HSE06 on r²SCAN+rVV10 geometries gives a parallel bilayer of MoSi2N4 in AbBcBbA BcCaCcB stacking (under a vertical pressure of 4 GPa, sites lettered from the bottom, anions in capitals) (remark: not checked against measurements) a V_top − V_bottom (mean electrostatic potential at each layer's atoms) of 230.7 mV.